Computed values

## Ca2Sb2O7 in Fd-3m
HSE06, of the electrons alone, at long wavelengths results
refractive index (RI): 1.894
Δn: 0.000

## olivine-type beryllium aluminate
DFT (r2SCAN) results
high-frequency dielectric constant ε∞: 2.99
lowest optical phonon frequency at Γ: 161 cm⁻¹
ω_max(Γ) with LO–TO splitting: 1099 cm⁻¹